First-principles data

compound, symmetry, system, method, remark, median energy of optical excitations [eV]
rubidium iodate (RbIO3), Pmn2_1, fixed CsIO3 cell, r2SCAN, -, 8.141
HfCa2S4, I4/mmm, -, PBEsol, -, 4.005
Cu2BiYO4, P-3m1, "SL with (m, n) = (1, 1)", CAM-B3LYP, -, 10.99
BiNbO4, C2, -, vdW-DF2, -, 6.015
AgYF4, P4/mmm, -, TASK, -, 13.93
NbAlMg2O6, Fm-3m, -, HLE17, -, 6.949
MgKCsSe2, I-4m2, -, r²SCAN+rVV10, -, 5.595
HgNa2Te2, I4/mmm, -, r2SCAN, -, 4.574
BaHgF4, P4/mmm, -, PBEsol, -, 10.64
P3O4Br, P4/mmm, -, mTASK, -, 4.468
NaRb2AsCl6, Fm-3m, -, TASK, -, 10.58
LaSeCl, F-43m, -, evGW@r²SCAN, doubtful: the result may have an error that comes from the set-up or the analysis, 9.246
CdBiO2I, I4mm, -, mBJ, -, 6.333
BiYO2F2, P-4m2, -, mBJ, -, 8.095
lithium peroxide (LiO), P4_2/mnm, -, mTASK, -, 12.91
CuLi2RbSe2, I4mm, -, SCAN+rVV10, -, 5.930